Simulation summary

Formula  Space group  System  Theory  Remark  Result
Y3Ag2Al  P-3m1  -  PBEsol  -  ΔHf -0.38 eV/atom
Ti2Ag5  I4/mmm  (110) facet, 4.1 Å film  r2SCAN+rVV10  doubtful: it includes the strain energy of another functional's geometry  surface formation energy 1.63 J m-2
NiAuTe4  P2/m  neutral tellurium-site vacancy (V_Te) (4-fold site), 24-atom cell  r2SCAN  doubtful: the result may have an error that comes from the set-up or the analysis  mean radial shift ⟨Δr⟩ of the defect's first neighbours (negative if inward) 0.197 Å
ScAuZnIn  F-43m  (110) facet, 9.4 Å film  r2SCAN+SOC  -  N(E) within ~0.2 eV of EF 0.435 states/eV per atom